Computed values

freestanding (010)-oriented Hf0.5Zr0.5O2 thin film 6 cation layers thick, cut from the ferroelectric orthorhombic Pca2_1 phase, polar axis c, Hf and Zr in alternate planes, 2×1 cell, bare, doped with 2 Y for Hf and 1 O vacancy per 53 Å² cell, dopants in the outermost cation layer by PBEsol on r2SCAN+rVV10 geometries (remark: the same calculation in r2SCAN+rVV10 missed its lab check; includes a rearrangement of a face with the dopants in the middle) → energy of segregation from the film centre (negative if exothermic) 0.063 eV per Y